compound, functional, remark, "ΔG_ads (harmonic approximation, 200 °C, 10 Pa) [eV]", "ΔG_ads (harmonic approximation, 300 °C, 10 Pa) [eV]", "ΔG_ads (harmonic approximation, 400 °C, 10 Pa) [eV]"
CH3NH2 adsorbed on Si-terminated IrSi(011) (axes b < a < c), optB88-vdW//rev-vdW-DF2, the same calculation in rev-vdW-DF2 missed its lab check on binding energies, -0.25, -0.01, 0.24
SiH₃OC(CH₃)(CHC(CH₃)(O))/Mo(321), RPBE//rev-vdW-DF2, "the same calculation in rev-vdW-DF2 missed its lab check on binding energies; a lower, chelated state may have been missed; some starts fell apart, so it may be short-lived", -1.05, -0.72, -0.39
adsorbed SiCl₃CH₃ on Co/Si-terminated CoSi(100), optB88-vdW//rev-vdW-DF2, "the same calculation in rev-vdW-DF2 missed its lab check on binding energies; an adsorbed state has a lower form, perhaps behind a barrier", 0.48, 0.73, 0.97
"SiH₂I₂–MoSi₂(110) adsorption system (tetragonal substrate, molybdenum/silicon surface termination)", optB88-vdW//rev-vdW-DF2, the same calculation in rev-vdW-DF2 missed its lab check on binding energies, -1.42, -1.16, -0.90
c-C(CH₂CH₃)CH₂CH₂CH₂CH on NiSi(111) with mixed Ni/Si termination, rev-vdW-DF2, this method missed its lab check on binding energies, -0.19, 0.11, 0.40
H2O adsorbed on W(110), optB88-vdW//rev-vdW-DF2, the same calculation in rev-vdW-DF2 missed its lab check on binding energies, 0.37, 0.58, 0.79
adsorbed CH₃NC(CH₃)NCH₂ on Ni(111), rev-vdW-DF2, this method missed its lab check on binding energies, -1.14, -0.85, -0.55
Al(CH₃CH(CH₂)CH₃)2F adsorbate on the (110) face of RhAl terminated by aluminum and rhodium, r2SCAN+rVV10//rev-vdW-DF2, the same calculation in rev-vdW-DF2 missed its lab check on binding energies, -0.94, -0.63, -0.32
CH₃I adsorbed at the Ru/Si-terminated (110) face of CsCl-type RuSi, rev-vdW-DF2, this method missed its lab check on binding energies, 0.30, 0.53, 0.75
CH₂CHCCH adsorbed on the Al-terminated θ-CuAl₂(001) surface, rev-vdW-DF2, this method missed its lab check on binding energies, -1.21, -0.91, -0.61
"surface-bound CH₃C(O)CHCCH₂ on PtSi (011) in the b < a < c axis setting, Si-terminated", r2SCAN+rVV10//rev-vdW-DF2, the same calculation in rev-vdW-DF2 missed its lab check on binding energies, -2.18, -1.86, -1.54
adsorbed PF₃ on Co/Si-terminated CoSi₂(110), optB88-vdW//rev-vdW-DF2, the same calculation in rev-vdW-DF2 missed its lab check on binding energies, -0.19, 0.06, 0.31